HSE06@PBE run on kyawthuite (BiSbO4), +3.6% shear, axes [010] and [001] finished: theoretical smallest direct gap = 4.418 eV
SCAN run on ZrHfN2 in P4/mmm finished: average DOS within approximately ±0.2 eV of the Fermi level = 0.294 states/eV per atom, mean magnitude of the group velocity on the Fermi surface = 10.66 10⁵ m/s